{"compound": "thermal ALD of CoSi2 on Si-terminated CoSi2(111) from Co(EtCp)2, then SiH2Cl2", "system": "doses: 10 Pa for 2 s then 100 Pa for 10 s, with 5 s purges", "method": "a mean-field microkinetic model on optB88-vdW//rev-vdW-DF2 (worse than guessing on published processes)", "remark": "this model missed its lab check; growth from the precursor alone may be false; the model has no sink for the precursor's carbon, so any that stays limits growth; no growth of CoSi2, with solid C favoured; that may be false, as this functional puts deposition too far uphill", "net Co growth per cycle (200 °C) [atoms/nm²]": 0.00, "net Si growth per cycle (200 °C) [atoms/nm²]": 0.00}